Simulation summary

HSE06 gives interstitial H near the a-Al2O3/a-SiO2 interface (2.6 Å into the amorphous Al2O3 from interface 1, bonded to 1 O at charge +1, bonded to 2 Al at charge -1) (remark: one site in one model; a metastable level; includes a wider rearrangement of the stack; the H stays a proton, with its electrons on the stack's own atoms; this method missed its lab check) a defect level (+1/0) above EV of a-Al2O3 of 4.85 eV, a trap depth below the conduction band of amorphous Al2O3, +1/0 transition of 0.58 eV, a defect level (+1/0) above EV of a-SiO2 of 5.37 eV and a trap depth below the conduction band of amorphous SiO2, +1/0 transition of 2.10 eV.

HSE06 predicts that interstitial H near the interface of Al2O3 on Ge(001) (2.2 Å into the Ge from interface 2, the lower (001) face of Ge against Al2O3, bonded to 1 O at charge +1, bonded to 1 Ge at charge -1) (remark: one site in one model; one charge is only metastable; its depth differs with its charge; this method missed its lab check) has a defect level (+1/-1) above EV of a-Al2O3 of 3.22 eV and a trap depth below the conduction band of amorphous Al2O3, +1/-1 transition of 2.21 eV.